Formula	Case	Functional	Remark	BE(Rh 3d5/2) relative to the Fermi edge with single-line experimental calibration [eV]	XPS chemical shift of Rh 3d5/2 from the substrate component [eV]
adsorbate-free Rh(111)	surface Rh atom (bonded to 9 Rh, and to Cl of the adsorbate; level with the adsorbate-free surface's top heavy atom; one of 4 alike) beside intact adsorbed WOCl4, θ = 1.01 nm⁻²	PBEsol ΔSCF on r²SCAN+rVV10 geometries	its lab check passed, but had no case like this; partly dissociated, with a bond stretched by over 18%; at best metastable, as a reacted form is lower	306.85	-0.36